When Mg2CdZn2Te5 (space group I-4m2) is calculated with Meep, on r2SCAN with the gap of HSE06, the efficiency of a flat lens's zone at 633 nm is 70.2 %.
We ran Meep, on r2SCAN with the gap of HSE06 on geikielite (MgTiO3) (space group R-3) and found that its efficiency of a flat lens's zone at 633 nm is 30.6 %.